GGA-PBE predicts that cobalt(111) in Fm-3m, #225 (14.2 Å thin film) (remark: doubtful) has a magnetic moment per atom of 1.72 Bohr magnetons per atom.
HSE06@PBE gives a (100)-oriented slab of barium hydride chloride (thickness t ≈ 9 Å) a theoretical band gap of 4.63 eV.